First-principles data

Compound  Symmetry  Theory  Result
VHg3Te2F6  C2/m  r²SCAN+U  hole mass (at 2° from a) 4.3 m_e; hole mass (along b) 10 m_e
Tl2B2Se7  C2/c  r²SCAN+rVV10  hole mass (at 3° from [10−1]) 0.60 m_e; hole mass (along b) 1.0 m_e; hole mass (at 19° from [101]) 2.6 m_e
CaY2SnO6  R-3  r2SCAN meta-GGA  hole mass (in the ab plane) 1.8 m_e; hole mass (along c) 3.4 m_e
AmRbGeS4  P2_1  r²SCAN+rVV10  hole mass (along b) 1.9 m_e; hole mass (along a) 26 m_e
Bi2ZnTiO6  P4mm  r²SCAN+rVV10  hole mass (in the ab plane) 0.83 m_e
YRbP2O7  P2_1/c  r2SCAN meta-GGA  hole mass (at 6° from the normal to the ab plane) 5.7 m_e; hole mass (along b) 9.0 m_e; hole mass (at 6° from a) 26 m_e
Ba2HgO2Br2  C2/m  r²SCAN+rVV10  hole mass (at 8° from a) 2.7 m_e; hole mass (along b) 6.5 m_e; hole mass (at 8° from the normal to the ab plane) 16 m_e
AgB2PO6  C2/c  r²SCAN+rVV10  hole mass (at 5° from c) 2.3 m_e; hole mass (along b) 11 m_e; hole mass (at 5° from the normal to the bc plane) 28 m_e
Li2SH2Se  Pm  r2SCAN meta-GGA  hole mass (along b) 0.52 m_e; hole mass (at 10° from the normal to the ab plane) 1.7 m_e; hole mass (at 10° from a) 2.3 m_e
MnO5S  Pnma  r²SCAN+U  hole mass (along a) 0.82 m_e; hole mass (along b) 20 m_e
TaUKO6  Imma  r2SCAN meta-GGA  hole mass (along b) 1.8 m_e; hole mass (along c) 2.3 m_e; hole mass (along a) 3.8 m_e
CsFeS2O8  P-3m1  r²SCAN+U  hole mass (in the ab plane) 5.1 m_e; hole mass (along c) 14 m_e
RhSbP  P2_1/c  r2SCAN meta-GGA  hole mass (at 3° from [10−1]) 0.25 m_e; hole mass (along b) 0.29 m_e; hole mass (at 3° from [101]) 0.65 m_e
RhBiO3  C2/m  r2SCAN meta-GGA  hole mass (at 2° from c) 0.63 m_e; hole mass (along b) 1.2 m_e; hole mass (at 2° from the normal to the bc plane) 13 m_e
Swarts reagent  C2/m  r²SCAN+rVV10  hole mass (along c) 1.9 m_e; hole mass (along b) 3.8 m_e; hole mass (along a) 28 m_e
SbS2H  Pnma  r²SCAN+rVV10  hole mass (along b) 0.59 m_e; hole mass (along c) 0.70 m_e; hole mass (along a) 1.4 m_e
UMg3N4  I4/mmm  r2SCAN meta-GGA  hole mass (in the ab plane) 5.3 m_e; hole mass (along c) 0.62 m_e
barium tetrafluoroborate  R-3m  r2SCAN meta-GGA  hole mass (in the ab plane) 8.1 m_e; hole mass (along c) 6.4 m_e
Ga3RbBr8  C2/m  r²SCAN+rVV10  hole mass (along b) 2.4 m_e; hole mass (at 20° from the normal to the bc plane) 4.4 m_e; hole mass (at 20° from c) 16 m_e
VLi2Cl4  Cmmm  r²SCAN+U  hole mass (along c) 4.5 m_e; hole mass (along a) 10 m_e; hole mass (along b) 36 m_e
OsC6N4H8Cl4  P-1  r²SCAN+rVV10  hole mass (at 4° from [101]) 12 m_e
HfCrF6  I4/mmm  r²SCAN+U  hole mass (in the ab plane) 16 m_e; hole mass (along c) 1.1 m_e
Tc2NaK3O8  C2/m  r2SCAN meta-GGA  hole mass (along b) 3.3 m_e; hole mass (along a) 4.0 m_e
C2H12N6O8S2Zn  I-42d  r²SCAN+rVV10  hole mass (in the ab plane) 13 m_e; hole mass (along c) 7.6 m_e
C15H18O7  P2_1  r²SCAN+rVV10  hole mass (along b) 26 m_e
K4VS4  P42/nmc  r²SCAN+rVV10  hole mass (in the ab plane) 12 m_e; hole mass (along c) 11 m_e
Y4O4S3  Amm2  r2SCAN meta-GGA  hole mass (along b) 0.45 m_e; hole mass (along a) 1.6 m_e; hole mass (along c) 3.4 m_e
Pd2TlS3  P-3m1  r2SCAN meta-GGA  hole mass (in the ab plane) 0.70 m_e; hole mass (along c) 0.38 m_e
H-LaBO3  P21/m  r2SCAN meta-GGA  hole mass (at 18° from the normal to the bc plane) 1.1 m_e; hole mass (along b) 1.1 m_e; hole mass (at 18° from c) 6.2 m_e
NbMnMg2O6  P1  r²SCAN+U  hole mass (at 21° from [1−11]) 2.2 m_e; hole mass (at 17° from [10−1]) 6.4 m_e; hole mass (at 10° from [111]) 10 m_e
C12H9ClN4O3  Cc  r²SCAN+rVV10  hole mass (along a) 1.6 m_e
C10H8Cl2HgN2S2  C2/c  r²SCAN+rVV10  hole mass (at 3° from a) 4.5 m_e; hole mass (along b) 7.7 m_e; hole mass (at 3° from the normal to the ab plane) 19 m_e